First-principles data

Ga2 P1 Sb1 (space group #160), neutral Sb self-interstitial, supercell of 28 atoms by DFT (LDA) => density of states N(E) averaged over approximately EF ± 0.4 eV 0.130 states/eV per atom
Cu1 O2 Sn1 (space group #99), In substitutional on Cu, 1 out of 8 by PBE+D3(BJ) => a 3.850 Å, c 4.237 Å, average distance from the dopant site to its 4 nearest neighbors 2.219 Å, change in average atomic volume 4.363 %
Hf1 Zr1 (space group #187), Ta substitutional on Zr, 1-in-18 doping, with +2% equibiaxial strain parallel to (0001) by SevenNet-0 (machine-learned potential) => substitutional energy 0.37 eV
Ge3 Si5 Sn6 (space group #1), neutral Si vacancy (next to 1 Ge and 3 Si), supercell of 28 atoms by DFT (r2SCAN) => density of states N(E) averaged over approximately EF ± 0.4 eV 0.225 states/eV per atom
2H-tin disulfide (space group #164), sheet, 2 monolayers by PBE0@PBE => calculated electronic band gap 3.00 eV; vs lab value: SnS2 (P-3m1): band gap = 2.27 eV (monolayer)
rock-salt AlAs (space group Fm-3m), (110) surface, 13.0 Å film by optB88-vdW => electron work function 4.71 eV
Cs1 H6 K1 Mn1 (space group #216), (110) face, 6.0 Å thick by DFT-PBEsol => net spin moment 0.33 μB per atom
Al1 B2 Ga1 N4 (space group #156), (11-20) face, 7.2 Å thick by DFT-PBE => specific surface energy 0.69 J/m2
Au4 K1 Sn2 (space group #140) by DFT (r2SCAN) => density of states N(E) averaged over approximately EF ± 0.4 eV 0.334 states/eV per atom
L12 TaCo3 (space group #221), (111) face, 4.1 Å thick by DFT-PBE => electron work function 4.71 eV
O3 Pd1 Sr2 (space group #71), (100) face, 7.2 Å thick by DFT-PBE => electron work function 2.46 eV
Ga1 O3 Y1 (space group #12) by DFT-PBEsol => a 13.25 Å, unit-cell parameter b 3.355 Å, c 6.109 Å, density ρ 5.126 g cm⁻³, average nearest-neighbor distance 1.918 Å, cell angle beta (conventional cell) 99.54 degrees